DFT results

[r2SCAN] Mg2Cd2BeSe5 in Imm2: volume per atom = 25 A^3/atom
[r2SCAN] AlInO2 in I4mm, -2% uniaxial strain along [110]: volume per atom = 15 A^3/atom
[PBEsol] Ga3NPSb in P3m1 (remark: without LO-TO splitting): ω_max(Γ) = 558 cm-1
[r2SCANh] CsKO2 in C2/c: computed band gap = 3.3 eV
[SG4] CsNaSn2Cl6 in R3: hole conductivity effective mass (directional harmonic mean) = 1.113 mₑ
[PET-OMat-S (machine-learned potential)] FeGaGe in F-43m: lowest optical phonon frequency at Γ (imaginary shown as negative) = 177.6 cm-1
[PET-OMat-S (machine-learned potential)] Mg2TiCu in I4/mmm: elastic tensor component C44 = 59.29 GPa, Poisson's ratio νH in the Hill approximation = 0.256, longitudinal sound velocity vl (polycrystalline) = 5.613 km/s, aggregate shear-wave velocity VS = 3.214 km/s, Debye temperature ΘD from the average sound velocity = 407.9 K
[OFR2] HfZn2Sb in I-4m2: DOS near EF (about ±0.2 eV) = 0.342 states/eV per atom, Fermi-surface average of vF = 5.704 10⁵ m/s